* monoclinic Li2HfSe3 (space group C2/m): r²SCAN volume 21 Å³ per atom
* hexagonal K3Ca2Cu2 (space group P-6m2): r²SCAN resistivity at 300 K of a square wire 8 nm wide in r2SCAN 23.4 μΩ cm
* tetragonal Pd5AlP (space group P4/mmm): PBEsol phonon-limited resistivity at 300 K along the best direction 9.74 μΩ cm, ratio of the highest to the lowest resistivity by direction 1.70, phonon-limited resistivity at 77 K by Ziman's formula 2.37 μΩ cm, rise of the phonon-limited resistivity with temperature at 300 K 0.36 % per K, Drude lifetime of the electrons at 300 K 34.4 fs, plasma energy in PBEsol 3.25 eV
* orthorhombic Li7NbO4F4 (space group Fmm2): at 0 K, r²SCAN largest clamped Pockels coefficient r 32.75 pm/V, clamped n³r in the best direction 186.5 pm/V, largest clamped n³r over the permittivity along the field 6.36 pm/V
* monoclinic Sr3O(O2)2 (space group C2/m): DD-r²SCANH with spin-orbit coupling theoretical band gap 6.5 eV
* tetragonal Ni5PtSnTe2 (space group I4mm): r²SCAN formation energy -0.1 eV per atom
* monoclinic HgPdPt3S5 (space group C2): r²SCAN+rVV10 net magnetic moment 0.0 μB per atom
* rhombohedral NaLiMg2Cl6 (space group R3), compare: mixture: RPBE volume in RPBE 23.12 Å³ per atom, formation energy in RPBE -1.765 eV per atom